double perovskite CoFeLa2O6(11-20) [R-3], 5.4 Å thick film; AM05; work function: 4.5 eV
CrFeNbTa(110) [P4mm], 6.5 Å thick film; HISS; work function: 4.8 eV
Mo2Ta5, (001) surface slab, around 14 Å thick, {310} surface in the parent cubic setting, substitutional Nb on the outermost Ta sites; DFT-LDA; work function: 3.4 eV
Sc3ZrPd2 [P4/mmm], (110) surface, 9.3 Å film; GGA-PBEsol; work function: 3.5 eV
CePdAl3 [I4mm], (100) surface, 4.3 Å film; HSE; work function: 4.1 eV
Co3GeY2(10-10) [P63/mmc], 4.5 Å thick film; HSE12s (remark: doubtful); work function: 2.7 eV
Mn2ZnC, (11-20) film, about 8 Å thick (on the ordered crystal's own axes); GGA-PBEsol; work function: 4.2 eV
PtRh3(100) [I4/mmm], 3.8 Å thick film; HSE; work function: 5.4 eV
C2TaZr(100) [P4/nmm], 4.8 Å thick film; MS1; work function: 3.5 eV
HfSe2Te2Ti [Cm], two-dimensional structure, 1L; HSE06+D3(BJ); work function: 4.9 eV
CoGeNb(11-20) [P63mc], 8.0 Å thick film; DFT-LDA; work function: 4.5 eV
Al3CoRu2(11-20) [P-3m1], 10.4 Å thick film; r²SCAN (remark: doubtful); work function: 4.8 eV
CoFeTa4(100) [I422], 6.0 Å thick film; r²SCAN; work function: 3.4 eV
Cu2Ir3(10-11) [R-3m], 9.2 Å thick film; GGA-PBEsol; work function: 5.2 eV
Nb2Ta3W5(110) [P2/m], 9.5 Å thick film; r²SCAN+SOC; work function: 4.0 eV
Th2Ge, (101) film, about 12 Å thick; GGA-PBEsol; work function: 3.1 eV
Ca8N4P(001) [F-43m], 15.7 Å thick film; vdW-DF-C09; work function: 1.0 eV
Ta5TiW6(001) [Immm], 20.3 Å thick film; GGA-PBEsol; work function: 4.9 eV
As2GeNi5(001) [Immm], 16.8 Å thick film; HSE; work function: 5.2 eV
C5Zr6(110) [C2/m], 14.2 Å thick film; DFT-LDA; work function: 2.2 eV
Ge4MoTi(110) [F222], 8.5 Å thick film; r²SCAN; work function: 4.3 eV
SrPd4Si2 [P42/mnm], (001) surface, 5.6 Å film; DFT-LDA; work function: 3.8 eV
C3Nb2Ta2Ti2(001) [C2/m], 14.5 Å thick film; GGA-PBEsol; work function: 4.5 eV
Ga2STe, Si_Ga (next to 1 Ga, 1 S and 2 Te) in a sheet, 1 of 16 replaced; SOGGA (remark: doubtful); work function: 3.7 eV